| Compound | Space group | System | Method | Remark | Result | experiment |
|---|---|---|---|---|---|---|
| Pd1 V1 (110) | No. 123 | 9.4 Å thick | MEAM (force field) | - | specific surface energy 2.40 J/m^2 | - |
| PdNi2Ge2Si | P4mm | - | HSE06 | - | atomic volume 13.9 Å^3/atom | - |
| pyrite-type PbO2 | No. 205 | Nb at the Pb position, substitution level 1/16 | r2SCAN+rVV10 | - | ΔE_sub -6.99 eV | - |
| S1 Se2 Si1 Sn2 Te1 | No. 8 | - | PET-OMat-S (machine-learned potential) | - | maximum zone-centre phonon frequency ω_max of the modelled cell 436.9 1/cm | - |
| Al1 Co1 Cu6 | No. 123 | neutral Co-site vacancy, supercell size: 32 atoms | HISS | - | mean density of states in a window of roughly ±0.4 eV centred on EF 0.234 states/eV per atom; spin polarization P close to the Fermi level -0.13 %; maximum site-projected spin moment 1.981 μB | - |
| CuInS2 | Pnma | (100) surface, 19.2 Å film | SOGGA | doubtful: it includes the strain energy of another functional's geometry | specific surface energy 0.46 J/m^2 | - |
| Cr2 Ti1 | No. 227 | Ta at the Ti position, substitution level 1/8 | PBEsol | - | mean density of states in a window of roughly ±0.4 eV centred on EF 0.640 states/eV per atom | - |
| Rh1 Ti2 (001) | No. 139 | 9.7 Å thick | HSE06 | - | calculated energy band gap 0.00 eV | bulk Rh1 Ti2 (phase not stated): band gap 0 eV (a metal, no gap) |
| Cu4Au4In | Cm | - | PET-MAD-S 1.6 (machine-learned potential) | - | ΘD (elastic) 186.0 K | - |
| As1 Ga8 P6 Sb1 | No. 38 | - | PET-MAD-S 1.6+D3(BJ) (machine-learned potential) | - | Hill-averaged shear modulus GH 45.25 GPa; Hill-averaged Young's modulus 112.9 GPa; Voigt-Reuss-Hill Poisson ratio ν_VRH 0.247; HV (empirical estimate) 6.833 GPa | - |
| La5Ru2Sn | Fmmm | neutral Ru-on-La antisite (site 3 of 3), 32-atom cell, from the pure elements | r²SCAN | doubtful: it includes the strain energy of another functional's geometry | defect formation enthalpy ΔHf 2.09 eV | - |
| Ag1 Hf1 Zn1 | - | thin film exposing the (100) face, ~8 Å thick, indexed on the ordered crystal's axes, outermost Ag replaced by Pd | vdW-DF2 | - | workfunction 4.43 eV | - |
| IrN2 | P21/c | (001) surface, 4.6 Å film | LDA | - | workfunction 4.44 eV | - |
| Pd1 Rh2 Ru1 (110) | No. 123 | 5.7 Å thick | PBEsol | - | specific surface energy 2.70 J/m^2 | - |
| Ga2 Ir1 Ru1 Sr1 | No. 119 | - | r²SCAN | - | cell parameter a 4.292 angstrom; c-axis length 10.41 angstrom; volumetric mass density 9.007 g/cm3; nearest-neighbor distance averaged over all atoms 2.643 angstrom; smallest interatomic separation 2.471 angstrom | - |
| CrMoCN | P3m1 | (11-20) surface, 5.6 Å film | PBEsol | - | nearest-neighbor distance averaged over all atoms 1.934 angstrom; slab thickness between the outermost nuclei 4.042 angstrom; smallest interatomic separation 1.840 angstrom | - |
| Ni2 P1 Si1 Y1 | No. 107 | neutral Si antisite on the Ni site, supercell size: 25 atoms | r²SCAN | - | mean density of states in a window of roughly ±0.4 eV centred on EF 0.336 states/eV per atom | - |
| SnGe3 | C2 | - | HSE06 | - | mean density of states in a window of roughly ±0.4 eV centred on EF 0.023 states/eV per atom | - |
| Cu1 Pt2 | - | thin film exposing the (0001) face, ~13 Å thick, outermost Pt replaced by Pd | HSE06 | - | mean density of states in a window of roughly ±0.2 eV centred on EF 0.604 states/eV per atom | - |
| alpha-TiAu | - | Zn at the Ti position, substitution level 1/16 | r²SCAN | - | cell parameter a 3.327 angstrom; c-axis length 6.068 angstrom; average nearest-neighbor distance at the 14-coordinate dopant site 2.976 angstrom; relative change in volume per atom -0.203 % | - |
| Au2 Mg1 Y1 | No. 123 | - | WC | doubtful: it includes the strain energy of another functional's geometry | formation energy from the elements -0.74 eV/atom | - |
| PtAuAl4 | P4/mmm | Pb substituting for Al, 1 in 16 | SCAN | doubtful: it includes the strain energy of another functional's geometry | ΔE_sub 2.11 eV | - |
| PtCu2 | P-3m1 | (10-10) surface, 11.6 Å film | HSE12s | doubtful: it includes the strain energy of another functional's geometry | specific surface energy 1.77 J/m^2 | - |
| Ge1 Mg2 O4 | No. 70 | - | HISS | - | calculated lowest direct band-gap energy E_dir 6.116 eV; orientationally averaged effective hole mass (harmonic average) 1.343 mₑ | Ge1 Mg2 O4 (spinel, Fd-3m): optical gap 5.1 eV (film, spectroscopic ellipsometry) |
| As2 Ga1 In1 | No. 38 | Sn at the As position (next to 1 As and 5 In), substitution level 1/24 | PET-OMAD-S (machine-learned potential) | - | ΔE_sub 0.37 eV | - |
| In2 Sc1 Y2 (100) | No. 127 | 11.7 Å thick | r²SCAN | - | nearest-neighbor distance averaged over all atoms 3.030 angstrom; slab thickness between the outermost nuclei 10.23 angstrom; smallest interatomic separation 2.868 angstrom | - |
| Al2 As4 Ga3 Sb1 (010) | No. 8 | 6.1 Å thick | HSE06 | - | calculated energy band gap 0.76 eV | - |
| Ag1 Au1 Ni2 Sn4 | No. 12 | neutral Au antisite on the Ni site, supercell size: 32 atoms | optB88-vdW | - | mean density of states in a window of roughly ±0.4 eV centred on EF 0.427 states/eV per atom | - |
| palmierite-type Ba3V2O8 | - | Hf at the vanadium position, substitution level 1/4 | HSE06 | doubtful: it includes the strain energy of another functional's geometry | ΔE_sub 2.49 eV | - |
| N4 Si1 Sn1 Zn2 | No. 31 | - | r²SCAN | - | volumetric mass density 5.889 g/cm3; nearest-neighbor distance averaged over all atoms 1.858 angstrom; cell parameter a 6.353 angstrom; lattice parameter b 5.628 angstrom; c-axis length 5.261 angstrom; mean nearest-neighbour (NN) distance of silicon for a coordination number of 4 1.755 angstrom | - |
| Ge1 Mn4 S8 | - | thin film exposing the (001) face, ~14 Å thick, indexed on the ordered crystal's axes, outermost S replaced by Se | PBEsol | - | mean density of states in a window of roughly ±0.2 eV centred on EF 0.449 states/eV per atom; spin polarization P close to the Fermi level 53.17 %; maximum site-projected spin moment 1.216 μB | - |
| Zn3S2Se | P31m | (10-10) surface, 17.3 Å film | HSE06 | - | calculated energy band gap 3.17 eV | - |